DFT results

formula & symmetry & method & remark & highest optical phonon frequency at Γ [1/cm] \\
\hline
Ti3Co4 & I4/mmm & PET-OMat-S (machine-learned potential) & without LO-TO splitting & 272 \\
Hf3AuN & Pm-3m & rVV10 & without LO-TO splitting & 555 \\
Rh6MnCuGa8 & I4/mmm & MACE-MPA-0 (machine-learned potential) & without LO-TO splitting & 217 \\
BaMnAl6 & P4/mmm & r²SCAN & without LO-TO splitting & 340 \\
Fe2CoPd & Cmmm & PET-OMat-S (machine-learned potential) & without LO-TO splitting & 298 \\
CuAlSnSe4 & Imma & MACE-MPA-0 (machine-learned potential) & without LO-TO splitting & 279 \\
WNi3 & P21/m & EAM (force field) & doubtful: it relaxed to a cell whose proportions differ from the given one's by over 8%; without LO-TO splitting & 333 \\
RaSb2O6 & P-31m & PET-MAD-S 1.6 (machine-learned potential) & without LO-TO splitting & 633 \\